{"compound": "CsGdTe4", "space_group": "P4/nbm", "system": "(100) surface, 10.2 Å film", "method": "DFT (PBEsol)", "magnetic moment [μB/atom]": 1.2}
{"compound": "tetragonal CeNbO4(001) surface", "system": "11.2 Å film", "method": "DFT (PBEsol)", "magnetic moment [μB/atom]": 0.2}